DFT-PBEsol gives SnSi3C4 (Amm2) a calculated bandgap of 0.8 eV.
In the lab, bulk AlAs (F-43m) shows a band gap of 2.16 eV (approximate). HSE06@PBE predicts that the (110) surface plane of AlAs (10.1 Å slab) has a calculated bandgap of 1.4 eV.
DFT-r2SCAN gives a 2D form of GeSb2Te4 (R3m) (1-layer) a calculated bandgap of 0.5 eV.
In the lab, bulk Fe (gamma, Fm-3m) shows a band gap of 0 eV (metallic, no gap). DFT-PBE gives the (110) surface of fcc Fe (Fm-3m) (7.4 Å film) a calculated bandgap of 0.0 eV.
Experiment gives bulk Co (A1, Fm-3m) a band gap of 0 eV (metallic, no gap). RPBE predicts that the (111) surface plane of Co (Fm-3m) (18.3 Å slab) has a calculated bandgap of 0.0 eV.
DFT-r2SCAN predicts that the (11-20) surface of CdHgTe2 (R3m) (7.0 Å film) has a calculated bandgap of 1.3 eV.
DFT-r2SCAN predicts that the (110) surface plane of RuCoPtNi (P4mm) (3.7 Å slab) has a calculated bandgap of 0.0 eV.
PBE+D3(BJ) predicts that SnGeSi6O16 (C2/m) has a calculated bandgap of 3.2 eV.
When WTe2 (1T') is measured, the band gap is 0.06 eV (monolayer, film, epitaxial, approximate, spin-orbit gap, STS and ARPES). HSE06@PBE predicts that WTe2 (R3m) has a calculated bandgap of 1.3 eV.
revPBE gives the (010) surface plane of WSiGe (Pmmn) (4.0 Å slab) a calculated bandgap of 0.0 eV.
HSE06@PBE predicts that a 2D form of WSeTe (P-3m1) (2-layer) has a calculated bandgap of 1.3 eV.
DFT-PBEsol gives a (111)-oriented film of Mg2Ge (about 11 Å thick, with beryllium in place of the outermost magnesium) a calculated bandgap of 0.3 eV.
AM05 gives TiVO4 (I-4m2) a calculated bandgap of 0.0 eV.
DFT-PBE gives Hf2AlRu3 (P-3m1) a calculated bandgap of 0.0 eV.
DFT-PBE predicts that the (110) surface plane of L10 FePd (11.5 Å slab) has a calculated bandgap of 0.0 eV.
WC gives the (100) surface of LaScSi (I4/mmm) (8.7 Å film) a calculated bandgap of 0.0 eV.